DFT results

According to SevenNet-l3i5 (machine-learned potential), cesium bromodichloride (CsBrCl2) (space group #166) has an elastic stiffness constant C44 of 1.20 GPa, an ω_max(Γ) of the simulation cell of 252.1 cm-1 and an isotropic Poisson ratio (VRH) of 0.376.

According to HSE06+D3(BJ), a sheet of Ti2PSe2 (two layers, parallel, Se over Se) has a WF of 5.3 eV.

According to DFT (PBEsol), FPbSbZn (space group #129) has an E_f of -0.8 eV per atom.

According to DFT (r2SCAN), BaAu2Ga2 (space group P4/nmm) has a near-Fermi-level density of states (DOS, window half-width ≈ 0.4 eV) of 0.517 states/eV per atom.